First-principles data

When triclinic ZnIn2Te2Se2 (space group P1) is calculated with r²SCAN+rVV10, the stiffness matrix element C11 is 47.3 GPa, the stiffness matrix element C12 is 29.2 GPa, the stiffness matrix element C13 is 27.2 GPa, the stiffness matrix element C22 is 50.3 GPa, the stiffness matrix element C23 is 26.6 GPa and the stiffness matrix element C33 is 51.0 GPa.

When hexagonal MgZr5In3 (space group P63/mcm) is calculated with r2SCAN, the stiffness matrix element C11 is 180 GPa, the stiffness matrix element C12 is 79.3 GPa, the stiffness matrix element C13 is 36.7 GPa, the stiffness matrix element C33 is 206 GPa and the stiffness matrix element C44 is 45.4 GPa.